cubic perovskite barium metasilicate [No. 221]; hybrid DFT (HSE06); net moment: 0.0 μB per atom
LaScSi$_2$H$_2$ [No. 38]; phonons alone in r²SCAN, at 300 K; mean free path of electrons at 300 K in r2SCAN: 12.7 nm
YTiGe [No. 129]; a learned potential, quasi-harmonic to first order, on a structure that the potential relaxed and DFT didn't; thermal expansion along c at 300 K by a learned potential: 7.2 10⁻⁶/K
cotunnite-type strontium dihydride [No. 62]; r²SCAN+rVV10; change of the mean refractive index with pressure: 7.75 10⁻³ per GPa; largest stress-optic coefficient: 4.13 per TPa; largest acousto-optic figure of merit for longitudinal sound: 2.76 10⁻¹⁵ s³/kg; largest Brillouin figure n⁷p²/ρv: 113 10⁻⁹ m² s/kg